First-principles data

crystal; system; functional; remark; result
SiH2OCH(CH3)2* dissociation to SiHOCH(CH3)2* + H* on the Ti5Si3(0001) surface exposing both Si and Ti; -; rev-vdW-DF2; "not checked against measurements; the program warned about an electronic state"; ΔrE for separately adsorbed species -0.77 eV
amorphous oxide of Ga and Zn in the atomic ratio 2:1; "O atom (bonded to 3 Ga; 2.69 Å from the defect) at an O vacancy (charge +2; the missing O was bonded to 3 Ga; nearest metals Ga at 2.1 Å, Ga at 2.1 Å, Ga at 2.6 Å, Ga at 2.8 Å and Zn at 2.9 Å)"; LAK on r2SCAN geometries; "such values missed their lab check; a learned potential made the glass"; ¹⁷O quadrupole coupling constant (C_Q) 5.85 MHz